When N on O's site in BaCl2·H2O (Pnma) is calculated with r2SCAN with HSE06 band edges, the transition level above valence band (+1/0) is 2.04 eV, the transition level below conduction band (+1/0) is 4.58 eV, the transition level above valence band (0/-1) is 3.00 eV and the transition level below conduction band (0/-1) is 3.62 eV.